Calculated properties

DFT-HSE06 run on cubic In₂O₃, C_O center (remark: this charge state isn't settled) finished: distance from the C atom to its nearest neighbour, O (charge +6) = 1.27 Å, displacement of the C atom from the lattice site (charge +6) = 1.59 Å